Simulation summary

HSE06 predicts that calcium silver gold oxide (Ca2AgAuO4) [C2/m] (remark: without LO-TO splitting) has a top optical phonon of 568 cm⁻¹.
HSE06 gives BeZn4S3Te2 [R3m] (remark: without LO-TO splitting) a top optical phonon of 519 cm⁻¹.
r²SCAN gives vanadium niobium carbide (VNbC2) [Pmm2] (remark: without LO-TO splitting) a top optical phonon of 569 cm⁻¹.
PBEsol predicts that Sc2Ru4BCSi2 [Amm2] (remark: without LO-TO splitting) has a top optical phonon of 596 cm⁻¹.